- H$_{4}$Pb (C2/c, no. 15): rev-vdW-DF2 volume per atom 15.8 Å3/atom
- CrN$_{4}$Zr$_{3}$ (R$\bar{3}$m, no. 166): PBEsol volume per atom 10.9 Å3/atom